WV₃O₈ (Cmmm), +2% biaxial strain in the (001) plane by GGA-PBEsol → electronic DOS in a window of about ±0.4 eV centered on the Fermi energy 0.510 states/eV per atom, spin polarization near the Fermi level 45.94 %, maximum local spin moment 1.314 Bohr magnetons, strain energy per atom 10.04 meV per atom, ⟨σ∥⟩ (tension positive) 8.028 GPa
Cr₂B (Fddd) by HSE06 → electronic DOS in a window of about ±0.4 eV centered on the Fermi energy 0.469 states/eV per atom